Computed values

Calculations on interstitial P in Ti2N (space group P42/mnm) (P takes a site of N and pushes that atom out, under 1 bar each of PH3 and H2, if no compound forms) with r2SCAN+rVV10 on rescaled r2SCAN geometries (remark: not checked against measurements; the lowest interstitial has a host atom off its site, which may take a high barrier to reach; in the undisturbed crystal it would dissolve less, bind to vacancies more strongly and perhaps move faster) yield a log10 of the solubility in P atoms per host atom (100 °C) of -4.6 and a log10 of the solubility in P atoms per host atom (400 °C) of -2.2. With DFT (r2SCAN), we obtain for P_{i} in trimolybdenum silicide (space group Pm-3n) (PH3 and H2 partial pressures of 1 bar each, compound formation neglected) (remark: not checked against measurements) a log10 of the solubility in P atoms per host atom (100 °C) of -71.4, a log10 of the solubility in P atoms per host atom (400 °C) of -39.0 and a log10 of the solubility in P atoms per host atom (800 °C) of -23.8.